1. Ni$_4$Pt$_3$ (R3): DFT (r2SCAN) elongation of the crystal's equilibrium form 1, Wulff shape flatness 1.03, area-weighted mean surface energy from the Wulff construction 1.84 J/m^2, formation energy of a 5 nm nanoparticle 0.125 eV atom⁻¹
2. Al$_{23}$B$_{50}$ (P$\bar{1}$): DFT (r2SCAN) elongation of the crystal's equilibrium form 1.05, Wulff shape flatness 1.43, fraction of the Wulff shape covered by the predominant {hkl} family 13 %, area-weighted mean surface energy from the Wulff construction 1.94 J/m^2, formation energy of a 5 nm nanoparticle 0.069 eV atom⁻¹, sphericity of the equilibrium crystal shape 0.92
3. V$_3$N$_2$ (R$\bar{3}$c): DFT (r2SCAN) elongation of the crystal's equilibrium form 1.14, Wulff shape flatness 1, area-weighted mean surface energy from the Wulff construction 2.32 J/m^2, formation energy of a 5 nm nanoparticle -0.973 eV atom⁻¹, sphericity of the equilibrium crystal shape 0.95
4. Ba$_2$ZnSe$_3$ (Pnma): r²SCAN+rVV10 elongation of the crystal's equilibrium form 1.09, Wulff shape flatness 1.05, fraction of the Wulff shape covered by the predominant {hkl} family 33 %, area-weighted mean surface energy from the Wulff construction 0.56 J/m^2, formation energy of a 5 nm nanoparticle -1.751 eV atom⁻¹, sphericity of the equilibrium crystal shape 0.92
5. MnTi$_2$O$_5$ (C2/c): DFT (r2SCAN) elongation of the crystal's equilibrium form 1.05, Wulff shape flatness 1.22, fraction of the Wulff shape covered by the predominant {hkl} family 28 %, area-weighted mean surface energy from the Wulff construction 1.07 J/m^2, formation energy of a 5 nm nanoparticle -2.883 eV atom⁻¹
6. Pb$_{12}$O$_{17}$ (P2/m): DFT (r2SCAN) elongation of the crystal's equilibrium form 1.67, Wulff shape flatness 1.22, fraction of the Wulff shape covered by the predominant {hkl} family 30 %, area-weighted mean surface energy from the Wulff construction 0.42 J/m^2, formation energy of a 5 nm nanoparticle -1.058 eV atom⁻¹, sphericity of the equilibrium crystal shape 0.86
7. Ba$_2$RuO$_3$ (Immm): DFT (r2SCAN) elongation of the crystal's equilibrium form 1.01, Wulff shape flatness 1.18, fraction of the Wulff shape covered by the predominant {hkl} family 54 %, area-weighted mean surface energy from the Wulff construction 0.62 J/m^2, formation energy of a 5 nm nanoparticle -2.074 eV atom⁻¹
8. CsTi$_{24}$Ta$_6$Ga$_9$C$_{18}$O$_6$ (P$\bar{6}$2m): DFT (r2SCAN) elongation of the crystal's equilibrium form 1, Wulff shape flatness 5.98, fraction of the Wulff shape covered by the predominant {hkl} family 77 %, area-weighted mean surface energy from the Wulff construction 0.60 J/m^2, formation energy of a 5 nm nanoparticle -1.105 eV atom⁻¹, sphericity of the equilibrium crystal shape 0.56
9. KLaF$_4$ (I4$_1$/amd): DFT (r2SCAN) elongation of the crystal's equilibrium form 1, Wulff shape flatness 1, fraction of the Wulff shape covered by the predominant {hkl} family 91 %, area-weighted mean surface energy from the Wulff construction 0.37 J/m^2, formation energy of a 5 nm nanoparticle -3.950 eV atom⁻¹, sphericity of the equilibrium crystal shape 0.87
10. La3GaHf5Se3S10 (C2/m): DFT (r2SCAN) elongation of the crystal's equilibrium form 1.15, fraction of the Wulff shape covered by the predominant {hkl} family 88 %
11. CsK$_2$SnBS$_5$ (P$\bar{1}$): r²SCAN+rVV10 elongation of the crystal's equilibrium form 1.29, Wulff shape flatness 1.25, fraction of the Wulff shape covered by the predominant {hkl} family 34 %, area-weighted mean surface energy from the Wulff construction 0.22 J/m^2, formation energy of a 5 nm nanoparticle -1.002 eV atom⁻¹, sphericity of the equilibrium crystal shape 0.86
12. Ag2HgSnTe4 (Pmn21): r²SCAN+rVV10 elongation of the crystal's equilibrium form 1.6, Wulff shape flatness 1.18, fraction of the Wulff shape covered by the predominant {hkl} family 54 %, area-weighted mean surface energy from the Wulff construction 0.28 J/m^2, formation energy of a 5 nm nanoparticle -0.057 eV atom⁻¹, sphericity of the equilibrium crystal shape 0.86
13. Co$_2$Ga$_4$O$_9$ (P$\bar{3}$c1): r²SCAN+U elongation of the crystal's equilibrium form 1, Wulff shape flatness 1.43, fraction of the Wulff shape covered by the predominant {hkl} family 35 %, area-weighted mean surface energy from the Wulff construction 1.60 J/m^2, formation energy of a 5 nm nanoparticle -1.693 eV atom⁻¹, sphericity of the equilibrium crystal shape 0.91
14. Co$_5$Si$_3$ (P6$_3$/mcm): DFT (r2SCAN) elongation of the crystal's equilibrium form 1, Wulff shape flatness 1.17, area-weighted mean surface energy from the Wulff construction 1.87 J/m^2, formation energy of a 5 nm nanoparticle -0.152 eV atom⁻¹, sphericity of the equilibrium crystal shape 0.96
15. KNaSr$_3$Ir$_8$Si$_8$ (P4/nmm): r²SCAN+rVV10 elongation of the crystal's equilibrium form 1, Wulff shape flatness 12.12, fraction of the Wulff shape covered by the predominant {hkl} family 87 %, area-weighted mean surface energy from the Wulff construction 0.34 J/m^2, sphericity of the equilibrium crystal shape 0.40
16. Mg$_3$BN$_3$ (P6$_3$/mmc): DFT (r2SCAN) elongation of the crystal's equilibrium form 1.94, Wulff shape flatness 1, fraction of the Wulff shape covered by the predominant {hkl} family 46 %, area-weighted mean surface energy from the Wulff construction 1.36 J/m^2, formation energy of a 5 nm nanoparticle -0.896 eV atom⁻¹, sphericity of the equilibrium crystal shape 0.90
17. AgMg$_2$AlS$_4$ (I$\bar{4}$2m): r²SCAN+rVV10 elongation of the crystal's equilibrium form 1.08, Wulff shape flatness 1, fraction of the Wulff shape covered by the predominant {hkl} family 42 %, area-weighted mean surface energy from the Wulff construction 0.78 J/m^2, formation energy of a 5 nm nanoparticle -1.147 eV atom⁻¹, sphericity of the equilibrium crystal shape 0.94
18. LaPO4 (P21/c): DFT (r2SCAN) elongation of the crystal's equilibrium form 1.87, Wulff shape flatness 1.07, fraction of the Wulff shape covered by the predominant {hkl} family 46 %, area-weighted mean surface energy from the Wulff construction 0.77 J/m^2, formation energy of a 5 nm nanoparticle -3.213 eV atom⁻¹, sphericity of the equilibrium crystal shape 0.87
19. Mn$_2$CoSn (Imm2): DFT (r2SCAN) elongation of the crystal's equilibrium form 1.05, Wulff shape flatness 1.05, area-weighted mean surface energy from the Wulff construction 1.07 J/m^2, formation energy of a 5 nm nanoparticle 0.106 eV atom⁻¹, sphericity of the equilibrium crystal shape 0.90
20. TlCa3InTe4 (P3m1): DFT (r2SCAN) elongation of the crystal's equilibrium form 1
21. NaTiW$_5$Si$_{12}$N$_{24}$ (Pm): r²SCAN+rVV10 elongation of the crystal's equilibrium form 1.04, Wulff shape flatness 10.44, area-weighted mean surface energy from the Wulff construction 0.66 J/m^2, sphericity of the equilibrium crystal shape 0.43
22. Ba8W3Re2O24 (R-3m): DFT (r2SCAN) elongation of the crystal's equilibrium form 1, Wulff shape flatness 1.17, fraction of the Wulff shape covered by the predominant {hkl} family 63 %, area-weighted mean surface energy from the Wulff construction 0.50 J/m^2, formation energy of a 5 nm nanoparticle -2.628 eV atom⁻¹, sphericity of the equilibrium crystal shape 0.84
23. YCu$_3$O$_4$ (Pm$\bar{3}$n): DFT (r2SCAN) elongation of the crystal's equilibrium form 1, Wulff shape flatness 1, area-weighted mean surface energy from the Wulff construction 0.93 J/m^2, formation energy of a 5 nm nanoparticle -1.542 eV atom⁻¹, sphericity of the equilibrium crystal shape 0.95
24. CaPt$_3$O$_4$ (Pm$\bar{3}$n): DFT (r2SCAN) elongation of the crystal's equilibrium form 1, Wulff shape flatness 1, area-weighted mean surface energy from the Wulff construction 1.32 J/m^2, formation energy of a 5 nm nanoparticle -1.112 eV atom⁻¹, sphericity of the equilibrium crystal shape 0.96
25. Lu$_2$C (Fd$\bar{3}$m): r²SCAN+D4 elongation of the crystal's equilibrium form 1, Wulff shape flatness 1, area-weighted mean surface energy from the Wulff construction 1.22 J/m^2, formation energy of a 5 nm nanoparticle -0.262 eV atom⁻¹
26. rhombohedral graphite (C) (R-3m): r²SCAN+D4 elongation of the crystal's equilibrium form 1, Wulff shape flatness 26.41, fraction of the Wulff shape covered by the predominant {hkl} family 93 %, area-weighted mean surface energy from the Wulff construction 0.51 J/m^2, sphericity of the equilibrium crystal shape 0.26; vs expt.: C (graphite, P63/mmc): mean surface energy 0.11 J/m² (powder)
27. Hf$_3$NbO (Pm$\bar{3}$m): DFT (r2SCAN) elongation of the crystal's equilibrium form 1, Wulff shape flatness 1, fraction of the Wulff shape covered by the predominant {hkl} family 34 %, area-weighted mean surface energy from the Wulff construction 2.00 J/m^2, formation energy of a 5 nm nanoparticle -0.813 eV atom⁻¹, sphericity of the equilibrium crystal shape 0.96
28. Hf$_3$NbCo$_8$ (R3m): DFT (r2SCAN) elongation of the crystal's equilibrium form 1, Wulff shape flatness 1, area-weighted mean surface energy from the Wulff construction 2.57 J/m^2, formation energy of a 5 nm nanoparticle 0.059 eV atom⁻¹, sphericity of the equilibrium crystal shape 0.98
29. orthorhombic YF3 (Pnma): DFT (r2SCAN) elongation of the crystal's equilibrium form 1.1, Wulff shape flatness 1.09, fraction of the Wulff shape covered by the predominant {hkl} family 42 %, area-weighted mean surface energy from the Wulff construction 0.70 J/m^2, formation energy of a 5 nm nanoparticle -4.416 eV atom⁻¹, sphericity of the equilibrium crystal shape 0.90
30. CsLa$_2$CuSe$_4$ (Cmcm): r²SCAN+rVV10 elongation of the crystal's equilibrium form 1.05, Wulff shape flatness 1.05, fraction of the Wulff shape covered by the predominant {hkl} family 57 %, area-weighted mean surface energy from the Wulff construction 0.52 J/m^2, formation energy of a 5 nm nanoparticle -1.699 eV atom⁻¹, sphericity of the equilibrium crystal shape 0.86
31. LaSc$_4$S$_6$ (Cmcm): DFT (r2SCAN) elongation of the crystal's equilibrium form 1.1, Wulff shape flatness 1.03, fraction of the Wulff shape covered by the predominant {hkl} family 38 %, area-weighted mean surface energy from the Wulff construction 0.74 J/m^2, formation energy of a 5 nm nanoparticle -2.126 eV atom⁻¹, sphericity of the equilibrium crystal shape 0.90
32. Ba3GeO (P42/nmc): r²SCAN+rVV10 elongation of the crystal's equilibrium form 1.02, Wulff shape flatness 1, fraction of the Wulff shape covered by the predominant {hkl} family 64 %, area-weighted mean surface energy from the Wulff construction 0.60 J/m^2, formation energy of a 5 nm nanoparticle -1.407 eV atom⁻¹, sphericity of the equilibrium crystal shape 0.91